First-principles data

DFT (r2SCAN) predicts that the neutral point defect v_Au (site 3 of 3) in Au4GaLa2Si3 (P-4m2) (cell size N_atoms = 30) has an electronic density of states near the Fermi level (within about 0.4 eV) of 0.378 states/eV per atom. DFT-PBEsol predicts that BiCaSbSn2 (P2_1/m) has an electronic density of states near the Fermi level (within about 0.4 eV) of 0.452 states/eV per atom and a ΔE_mix vs. Cmcm CaSn2Bi2 and Cmcm CaSn2Sb2 of -3.510 meV per atom. r2SCAN+SOC predicts that the (110) surface of HfIrMoZr (F-43m) (11.5 Å thick film) (remark: doubtful: it includes the strain energy of another functional's geometry) has a γ_surf of 2.42 J m⁻². DFT (r2SCAN) gives the (010) surface of NbSiZr (Pnma) (7.2 Å thick film) an electronic density of states near the Fermi level (within about 0.2 eV) of 0.760 states/eV per atom.